Calculated properties

surface reaction AlI3(ads) → AlI2(ads) + I(ads) on Al/Ni-terminated NiAl(110) initially covered with 7.5 Cl adatoms per nm², 0.94 nm² of surface per periodic cell
functional: rev-vdW-DF2
remark: the saddle has no imaginary mode on a rigid slab
breaking Al-I bond distance at the TS: 2.95 Å
q_ads(TS), net Bader charge: 0.35 e
E_ZPE(TS) − E_ZPE(IS): -0.01 eV